ωB97M-V without VV10//ωB97X-D3(BJ) gives gaseous CoCp(NMe3) (name: (cyclopentadienyl)(trimethylamine)cobalt) a dipole moment of 5.71 D.
ωB97X-D3(BJ) predicts that gaseous Mo(SiBrF2)Br3 has a dipole moment of 2.75 D.
rev-vdW-DF2 gives gaseous Hf(C14H25N2)2(NMe2)2 (C14H25N2 has SMILES CC(=NC1CCCCC1)[N-]C1CCCCC1) (from the crystal with space group P21/c, 4 formula units per primitive cell, hypothetical packing copied from the Zr analogue) a dipole moment of 2.52 D and an average Hf-N bond distance of 2.206 Å.
ωB97X-D3(BJ) gives gaseous PtH(CH3)2(OH)(CO)2 a dipole moment of 2.44 D.
ωB97X-D3(BJ) predicts that gaseous W((CH3)3CN)2(N(CH3)2)(NH2NH) has a dipole moment of 1.49 D.
ωB97M-V without VV10//ωB97X-D3(BJ) predicts that gaseous Sc(NMe2)2(OH) (name: bis(dimethylamido)(hydroxo)scandium) has a dipole moment of 0.29 D.
ωB97X-D3(BJ) predicts that gaseous Rh(Me-amd)Cl2(CO)2 (Me-amd: N,N'-dimethylacetamidinate) (remark: a species has a lower, rearranged form) has a dipole moment of 2.90 D.
ωB97X-D3(BJ) predicts that gaseous MoH(OSi(CH3)(OSiH3)2)Cp2 has a dipole moment of 4.20 D.
ωB97X-D3(BJ) predicts that gaseous SiH2(N(CH3)2)(OC(CH3)(O)) has a dipole moment of 1.54 D.
ωB97X-D3(BJ) gives gaseous ScBr2F a dipole moment of 0.45 D.
rev-vdW-DF2 predicts that gaseous C3H9BF3P (SMILES C[P+](C)(C)[B-](F)(F)F) (from the crystal structure (P21/m, Z = 2, primitive cell)) has a dipole moment of 7.15 D, a minimum harmonic wave number of 33 cm^-1, an average B-F bond distance of 1.395 Å and an average B-P bond distance of 2.054 Å.
ωB97X-D3(BJ) predicts that gaseous BCl2N(C(CH3)(NCH3))(CH3) has a dipole moment of 6.66 D.
ωB97X-D3(BJ) gives gaseous Mo(NH2)Cl3 a dipole moment of 3.62 D.
rev-vdW-DF2 gives gaseous Ta(iPr-amd)(C5Me5)(NtBu) (derived from the crystal (space group P212121, 4 formula units per primitive cell)) a dipole moment of 2.62 D, an average Ta-N bond distance of 2.066 Å and an average Ta-C bond distance of 2.453 Å.
ωB97X-D3(BJ) predicts that gaseous Ru(Me-amd)2(NH2)2(CO) (Me-amd: N,N'-dimethylacetamidinate) (remark: a species has a lower, rearranged form) has a dipole moment of 1.62 D.
ωB97X-D3(BJ) gives gaseous GeH2(CH2CH3)2 a dipole moment of 0.77 D.
ωB97X-D3(BJ) predicts that gaseous MoO2(N(SiH3)2)(acac) (acac: acetylacetonate) has a dipole moment of 6.60 D.
ωB97X-D3(BJ) gives gaseous CoH(GeH3)Cp(CO) a dipole moment of 2.86 D.
ωB97X-D3(BJ) gives gaseous Ti(C2H5)(CH3)Cl2 a dipole moment of 2.34 D.
ωB97X-D3(BJ) gives gaseous TiCpBrCl2 a dipole moment of 4.82 D.
ωB97X-D3(BJ) gives gaseous Ir(cyclo[C(CH2CH2)CHCHCHCH])(CO)2 a dipole moment of 3.80 D.
ωB97M-V without VV10//ωB97X-D3(BJ) gives gaseous NbF4(OtBu) (name: (tert-butoxo)tetrafluoroniobium) a dipole moment of 4.93 D.
ωB97X-D3(BJ) predicts that gaseous WO2(NH2)Cl has a dipole moment of 4.12 D.
ωB97X-D3(BJ) gives gaseous IrH(acac)(SH)(CO) (acac: acetylacetonate) a dipole moment of 5.52 D.